[r2SCAN+rVV10] short-circuited Mo(110)/Hf0.5Zr0.5O2(001)/Mo(110) capacitor with a polar Pca2_1 film, 8 cation planes, ordered alloy, bcc Mo strained to fit, abrupt single-domain slab, polarization taken from cubic fluorite, bottom to top, H interstitial sitting between cation planes 1 and 2 from the bottom, one per 79 Å², neutral cell (remark: not checked against measurements): d_NN(H–Zr) for the added H, after relaxation = 2.40 angstrom, d_NN(H–O) for the added H, after relaxation = 0.99 angstrom, d_NN(H–Hf) for the added H, after relaxation = 2.45 angstrom